At the DFT-PBEsol level, the Σ5 (210)[001] symmetric tilt grain boundary in fcc Cu (pulled along its normal at 0 K with the lateral lattice held, 30-site bicrystal 3.6 Å across at its narrowest with boundaries 12 Å apart) (remark: not checked against measurements; too small to tell from the scatter between runs) shows a change in the ideal tensile strength from the perfect crystal's (that being pulled the same way in its smallest cell) of -9.3 %.